{"compound": "gaseous PdCl2(PMe3)", "system": "name: dichloro(trimethylphosphine)palladium", "method": "binary-encounter-Bethe (BEB) theory on Hartree-Fock orbitals with an ωB97M-V threshold", "remark": "not checked against measurements; Hartree-Fock's electronic state may differ from DFT's", "σ_ion (total, electron impact, 70 eV) [Å²]": 22.5, "σ_ion (total, electron impact, 100 eV) [Å²]": 22.0, "σ_ion (total, electron impact, 200 eV) [Å²]": 17.6, "σ_ion (total, electron impact, 500 eV) [Å²]": 10.4, "σ_ion (total, electron impact, 1000 eV) [Å²]": 6.29}
{"compound": "gaseous GeCl3(SMe)", "system": "name: trichloro(methanethiolato)germane", "method": "binary-encounter-Bethe (BEB) theory on Hartree-Fock orbitals with an ωB97M-V threshold", "remark": "not checked against measurements", "σ_ion (total, electron impact, 70 eV) [Å²]": 17.7, "σ_ion (total, electron impact, 100 eV) [Å²]": 17.0, "σ_ion (total, electron impact, 200 eV) [Å²]": 13.1, "σ_ion (total, electron impact, 500 eV) [Å²]": 7.47, "σ_ion (total, electron impact, 1000 eV) [Å²]": 4.47}
{"compound": "gaseous ZrCl3", "system": "name: zirconium trichloride", "method": "binary-encounter-Bethe (BEB) theory on Hartree-Fock orbitals with an ωB97M-V threshold", "remark": "not checked against measurements; Hartree-Fock's electronic state may differ from DFT's", "σ_ion (total, electron impact, 70 eV) [Å²]": 13.1, "σ_ion (total, electron impact, 100 eV) [Å²]": 12.6, "σ_ion (total, electron impact, 200 eV) [Å²]": 9.81, "σ_ion (total, electron impact, 500 eV) [Å²]": 5.66, "σ_ion (total, electron impact, 1000 eV) [Å²]": 3.41}
{"compound": "gaseous Ta(NEt)Cl3", "system": "name: trichloro(ethylimido)tantalum", "method": "binary-encounter-Bethe (BEB) theory on Hartree-Fock orbitals with an ωB97M-V threshold", "remark": "not checked against measurements; Hartree-Fock's electronic state may differ from DFT's", "σ_ion (total, electron impact, 70 eV) [Å²]": 19.9, "σ_ion (total, electron impact, 100 eV) [Å²]": 19.4, "σ_ion (total, electron impact, 200 eV) [Å²]": 15.3, "σ_ion (total, electron impact, 500 eV) [Å²]": 8.95, "σ_ion (total, electron impact, 1000 eV) [Å²]": 5.41}
{"compound": "gaseous CuH(vtms)", "system": "name: hydrido(vinyltrimethylsilane)copper", "method": "binary-encounter-Bethe (BEB) theory on Hartree-Fock orbitals with an ωB97M-V threshold", "remark": "not checked against measurements; its ionization threshold is unsure; Hartree-Fock's electronic state may differ from DFT's", "σ_ion (total, electron impact, 70 eV) [Å²]": 18.3, "σ_ion (total, electron impact, 100 eV) [Å²]": 18.2, "σ_ion (total, electron impact, 200 eV) [Å²]": 15.2, "σ_ion (total, electron impact, 500 eV) [Å²]": 9.40, "σ_ion (total, electron impact, 1000 eV) [Å²]": 5.86}
{"compound": "gaseous TeCl(SMe)", "system": "name: chloro(methanethiolato)tellurium", "method": "binary-encounter-Bethe (BEB) theory on Hartree-Fock orbitals with an ωB97M-V threshold", "remark": "not checked against measurements", "σ_ion (total, electron impact, 70 eV) [Å²]": 14.5, "σ_ion (total, electron impact, 100 eV) [Å²]": 13.5, "σ_ion (total, electron impact, 200 eV) [Å²]": 10.2, "σ_ion (total, electron impact, 500 eV) [Å²]": 5.71, "σ_ion (total, electron impact, 1000 eV) [Å²]": 3.39}
{"compound": "gaseous ReCl5", "system": "name: rhenium pentachloride", "method": "binary-encounter-Bethe (BEB) theory on Hartree-Fock orbitals with an ωB97M-V threshold", "remark": "not checked against measurements; its ionization threshold is unsure; Hartree-Fock's electronic state may differ from DFT's", "σ_ion (total, electron impact, 70 eV) [Å²]": 18.8, "σ_ion (total, electron impact, 100 eV) [Å²]": 18.2, "σ_ion (total, electron impact, 200 eV) [Å²]": 14.4, "σ_ion (total, electron impact, 500 eV) [Å²]": 8.35, "σ_ion (total, electron impact, 1000 eV) [Å²]": 5.04}
{"compound": "gaseous nBuSH", "system": "name: 1-butanethiol", "method": "binary-encounter-Bethe (BEB) theory on Hartree-Fock orbitals with an ωB97M-V threshold", "remark": "not checked against measurements", "σ_ion (total, electron impact, 70 eV) [Å²]": 14.6, "σ_ion (total, electron impact, 100 eV) [Å²]": 14.1, "σ_ion (total, electron impact, 200 eV) [Å²]": 11.0, "σ_ion (total, electron impact, 500 eV) [Å²]": 6.34, "σ_ion (total, electron impact, 1000 eV) [Å²]": 3.81}
{"compound": "gaseous MoHCl", "system": "name: chlorohydridomolybdenum", "method": "binary-encounter-Bethe (BEB) theory on Hartree-Fock orbitals with an ωB97M-V threshold", "remark": "not checked against measurements; Hartree-Fock's electronic state may differ from DFT's", "σ_ion (total, electron impact, 70 eV) [Å²]": 9.05, "σ_ion (total, electron impact, 100 eV) [Å²]": 8.65, "σ_ion (total, electron impact, 200 eV) [Å²]": 6.73, "σ_ion (total, electron impact, 500 eV) [Å²]": 3.90, "σ_ion (total, electron impact, 1000 eV) [Å²]": 2.35}
{"compound": "gaseous As(CF3)", "system": "name: (trifluoromethyl)arsenic", "method": "binary-encounter-Bethe (BEB) theory on Hartree-Fock orbitals with an ωB97M-V threshold", "remark": "not checked against measurements", "σ_ion (total, electron impact, 70 eV) [Å²]": 7.33, "σ_ion (total, electron impact, 100 eV) [Å²]": 7.51, "σ_ion (total, electron impact, 200 eV) [Å²]": 6.48, "σ_ion (total, electron impact, 500 eV) [Å²]": 4.11, "σ_ion (total, electron impact, 1000 eV) [Å²]": 2.58}
{"compound": "gaseous SiMe2I2", "system": "name: diiododimethylsilane", "method": "binary-encounter-Bethe (BEB) theory on Hartree-Fock orbitals with an ωB97M-V threshold", "remark": "not checked against measurements", "σ_ion (total, electron impact, 70 eV) [Å²]": 18.8, "σ_ion (total, electron impact, 100 eV) [Å²]": 17.5, "σ_ion (total, electron impact, 200 eV) [Å²]": 13.0, "σ_ion (total, electron impact, 500 eV) [Å²]": 7.23, "σ_ion (total, electron impact, 1000 eV) [Å²]": 4.29}
{"compound": "gaseous WOF2", "system": "name: difluorooxotungsten", "method": "binary-encounter-Bethe (BEB) theory on Hartree-Fock orbitals with an ωB97M-V threshold", "remark": "not checked against measurements; Hartree-Fock's electronic state may differ from DFT's", "σ_ion (total, electron impact, 70 eV) [Å²]": 6.84, "σ_ion (total, electron impact, 100 eV) [Å²]": 7.14, "σ_ion (total, electron impact, 200 eV) [Å²]": 6.34, "σ_ion (total, electron impact, 500 eV) [Å²]": 4.09, "σ_ion (total, electron impact, 1000 eV) [Å²]": 2.59}
{"compound": "gaseous GeH(NH2)3", "system": "name: triaminogermane", "method": "binary-encounter-Bethe (BEB) theory on Hartree-Fock orbitals with an ωB97M-V threshold", "remark": "not checked against measurements", "σ_ion (total, electron impact, 70 eV) [Å²]": 11.1, "σ_ion (total, electron impact, 100 eV) [Å²]": 10.8, "σ_ion (total, electron impact, 200 eV) [Å²]": 8.65, "σ_ion (total, electron impact, 500 eV) [Å²]": 5.08, "σ_ion (total, electron impact, 1000 eV) [Å²]": 3.08}
{"compound": "gaseous TaF3(OH)", "system": "name: trifluoro(hydroxo)tantalum", "method": "binary-encounter-Bethe (BEB) theory on Hartree-Fock orbitals with an ωB97M-V threshold", "remark": "not checked against measurements; Hartree-Fock's electronic state may differ from DFT's", "σ_ion (total, electron impact, 70 eV) [Å²]": 7.55, "σ_ion (total, electron impact, 100 eV) [Å²]": 8.08, "σ_ion (total, electron impact, 200 eV) [Å²]": 7.38, "σ_ion (total, electron impact, 500 eV) [Å²]": 4.85, "σ_ion (total, electron impact, 1000 eV) [Å²]": 3.09}
{"compound": "gaseous CH2Br", "system": "name: bromomethyl radical", "method": "binary-encounter-Bethe (BEB) theory on Hartree-Fock orbitals with an ωB97M-V threshold", "remark": "not checked against measurements", "σ_ion (total, electron impact, 70 eV) [Å²]": 6.72, "σ_ion (total, electron impact, 100 eV) [Å²]": 6.36, "σ_ion (total, electron impact, 200 eV) [Å²]": 4.85, "σ_ion (total, electron impact, 500 eV) [Å²]": 2.75, "σ_ion (total, electron impact, 1000 eV) [Å²]": 1.64}
{"compound": "gaseous As4", "system": "name: tetraarsenic", "method": "binary-encounter-Bethe (BEB) theory on Hartree-Fock orbitals with an ωB97M-V threshold", "remark": "not checked against measurements", "σ_ion (total, electron impact, 70 eV) [Å²]": 16.3, "σ_ion (total, electron impact, 100 eV) [Å²]": 14.6, "σ_ion (total, electron impact, 200 eV) [Å²]": 10.4, "σ_ion (total, electron impact, 500 eV) [Å²]": 5.59, "σ_ion (total, electron impact, 1000 eV) [Å²]": 3.27}